Calculated properties

| Compound | System | Method | Remark | ΔEb for e⁻ capture (Marcus), initial charge state -1 [eV] |
|---|---|---|---|---|
| m-HfO₂ | Co replacing Hf, M_tot = 4 μ_B at q = -1, M_tot = 3 μ_B at q = -2 | DFT (r2SCAN) | such barriers missed their lab check, and real ones can be far lower | 1.16 |